{"compound": "Ba8Mg2InSn", "space_group": "I4/mmm", "method": "BLYP", "remark": "doubtful: it includes the strain energy of another functional's geometry", "energy of mixing from Ba4MgIn and Ba4MgSn in the P4/mmm structure [meV/atom]": -2.996}